Simulation summary

* IrP3 [Im-3, cubic], cell parameters taken from IrAs3: PBEsol G_VRH 89.47 GPa, Hill Young's modulus E_H 190.5 GPa, elastic constant C11 193.0 GPa, elastic constant C12 12.95 GPa, elastic constant C44 89.08 GPa